{"formula": "cubic AgPd₂Mg", "sg": "F-43m", "xc": "DFT-HSE06", "enthalpy of formation [eV per atom]": -0.47}
{"formula": "monoclinic Sn₇C₃", "sg": "Cm", "xc": "DFT-r2SCAN", "enthalpy of formation [eV per atom]": 0.60}
{"formula": "TiAu4", "sg": "I4/m", "xc": "DFT-r2SCAN", "enthalpy of formation [eV per atom]": -0.31}
{"formula": "rhombohedral In₄BNSb₄", "sg": "R3m", "xc": "DFT-r2SCAN", "enthalpy of formation [eV per atom]": 0.24}